formula; space group; system; theory; remark; highest Γ-point phonon frequency [cm^-1]
In2Ga2AsP2Sb; P2; at 0.5 GPa; r2SCAN meta-GGA; without LO-TO splitting; 316
rhombohedral ordered Cd0.6Zn0.4Te; No. 160; -1.5% uniaxial strain along [11-20]; HSE06 hybrid DFT; without LO-TO splitting; 186